DFT results

Ba3ZrTi2O9 (Pmm2), at 3 GPa by PBEsol → me* 0.70 mₑ
rock-salt SrS, +3% [001] uniaxial strain by LAK (remark: doubtful) → me* 0.44 mₑ
InSc2YN4 (I4/mmm), -0.8% [110] uniaxial strain by PBE → me* 0.33 mₑ
InSc4N5 (Immm), (100) in-plane biaxial strain of +1.5% by PBEsol (remark: doubtful: the differences between the cells may be largely numerical noise or rounding) → me* 0.29 mₑ
Zn5PbS6 (P3m1), using the HgZn5S6 cell parameters by PBEsol → me* 0.78 mₑ
WTe2, two-dimensional (2D) nanosheet, uniaxial Δa/a0 = -3%, with a the shortest lattice vector by PBEsol → me* 0.43 mₑ
Cd3Ga2O6 (R3m) by mBJ → me* 0.33 mₑ
GaInBi2O6 (P-6m2) by PBE → me* 0.37 mₑ
3R-MoSSe (R3m), +1% uniaxial strain along [11-20] by r2SCAN (remark: doubtful) → me* 0.61 mₑ
Fe2Ge3 (P-4c2) by r2SCAN (remark: doubtful: the gap is so narrow that the bands may be inverted) → me* 3.97 mₑ
SnSiO4 (C222_1) by PBEsol → me* 0.54 mₑ
MgS (Fm-3m), using the MgSe cell parameters by AM05 → me* 0.34 mₑ
Pb2Cs2Cl3Br3 (Pmmm), uniaxial [010] strain of +2.4%, laterally clamped by PBEsol → me* 0.21 mₑ
BiNaCs2Br6 (Fm-3m) by PBEsol → me* 0.41 mₑ
AlB7N8 (Cm), under an applied pressure of 4 GPa by r2SCAN+D3(BJ) → me* 1.52 mₑ
AgRbCsSbCl6 (F-43m) by PBEsol → me* 0.35 mₑ
fluorite TiO2 (Fm-3m) by PBE (remark: doubtful: the pseudopotential, basis or grid may have caused an error) → me* 0.81 mₑ; vs observed: TiO2 (anatase, I41/amd): electron mass 1 m_e (single crystal)
Cu2CsBr3 (Cmcm), uniaxial [010] strain of +1%, laterally clamped by PBE+D3(BJ) → me* 0.33 mₑ
GaInCdO4 (Imma), (100) in-plane biaxial strain of -0.75% by LDA → me* 0.15 mₑ
tetragonal TiBaO3 (P4mm), uniaxial [100] strain of +1%, laterally clamped by GLLB-SC → me* 0.83 mₑ; vs observed: unstrained TiBaO3 (P4mm): electron mass 6.5 m_e
rock-salt RbBr (Fm-3m), under an applied pressure of 1 GPa by revTPSS → me* 0.38 mₑ
gahnite (Al2ZnO4), +2.4% biaxial strain in (001), no Poisson relaxation by PBEsol+U → me* 0.33 mₑ
CrHgSr2S4 (P4/mmm), +3% shear, axes [001] and [100] by PBEsol (remark: doubtful) → me* 0.53 mₑ
AlCdS2Cl (P2/m), using the CdScS2Cl cell parameters by r2SCAN → me* 0.22 mₑ